crystal; space group; case; method; remark; result
NiGe₆₄; R3̄m, no. 166; Mn interstitial (Mnᵢ); r2SCAN; -; "interstitial manganese binding energy -1.92 eV; excess volume of the cell with one added Mn atom over the pristine cell 16.9 Å^3; net cell magnetic moment change ΔM for one added Mn atom 4 μ_B"
Ba2NiUO6; Fm-3m; interstitial Mn; r2SCAN+U; with the framework broken; interstitial manganese binding energy -1.94 eV
ZrNi2Si2; I4/mmm; interstitial Mn; r2SCAN; with one Ni atom pushed out of its site, with the framework broken; interstitial manganese binding energy -2.82 eV
Ti4AlC3; P63/mmc; interstitial Mn; r2SCAN; -; "interstitial manganese binding energy -1.63 eV; excess volume of the cell with one added Mn atom over the pristine cell 10.2 Å^3; net cell magnetic moment change ΔM for one added Mn atom 4.34 μ_B"
Hf5ZrN5; C2/m; interstitial Mn; r2SCAN; -; "interstitial manganese binding energy -4.47 eV; excess volume of the cell with one added Mn atom over the pristine cell 13.1 Å^3; net cell magnetic moment change ΔM for one added Mn atom 0.00 μ_B"
Zr₄N₃; C2/m, no. 12; Mn interstitial (Mnᵢ); r2SCAN; -; "interstitial manganese binding energy -4.13 eV; excess volume of the cell with one added Mn atom over the pristine cell 12.7 Å^3; net cell magnetic moment change ΔM for one added Mn atom 0.00 μ_B"